Simulation summary

When As on N's site next to Mn on Ga's site in wurtzite GaN in P63mc (charge -1, spin 5/2, about C3v symmetry, nucleus: Ga with 4 N at 1.90 to 1.96 Å, 3.23 Å from the atom with the most spin, mean of 6 alike) is calculated with PBEsol on HSE06 geometries, the ⁶⁹Ga quadrupole coupling constant is -14.5 MHz and the ∫(ρ↑ − ρ↓) dV over the atom's Voronoi cell is 0.014 electrons.